Simulation summary

When La4N2SSe2 [C2/m] is calculated with r2SCAN, the shortest nearest-neighbor distance is 2.199 Å. We ran r2SCAN on CaMg2Zn9 [C2/m] and found that its shortest nearest-neighbor distance is 2.554 Å. When M-YTaO4 [C2/c] is calculated with HSE06, the shortest nearest-neighbor distance is 1.858 Å. We ran r2SCAN on AgAu2Cu2Pd2 [C2/m, no. 12] and found that its shortest nearest-neighbor distance is 2.632 Å. We ran r2SCAN on Ge2Hf2Pt [C2/m, no. 12] and found that its shortest nearest-neighbor distance is 2.455 Å. We ran r2SCAN on Au2Zn4Zr3 [C2/m, no. 12] and found that its shortest nearest-neighbor distance is 2.538 Å. When Nb2TiC3 [C2/m] is calculated with r2SCAN, the shortest nearest-neighbor distance is 2.194 Å. We ran HSE06 on AgAuK2S2 [C2/m, no. 12] and found that its shortest nearest-neighbor distance is 2.322 Å.